First-principles data

| crystal | functional | remark | shortest adatom–Ta bond length at the global-minimum site [angstrom] | vertical distance above the outermost atom of the clean surface, at the minimum-energy site [angstrom] | atoms-in-molecules (AIM) charge at the lowest-energy site [e] | abs(ms) of the adatom from Hirshfeld partitioning, lowest-energy adsorption site [Bohr magnetons] |
|---|---|---|---|---|---|---|
| single W adatom on the Ta_0.75Bi_0.25 top layer of Ta(110) | r²SCAN+rVV10 | a lower site may have been missed; the adatom is metastable, as it's lower once it enters or rearranges the surface; probably depends on the cell's size; the added element's arrangement is assumed | 2.49 | 1.13 | -0.52 | 0.00 |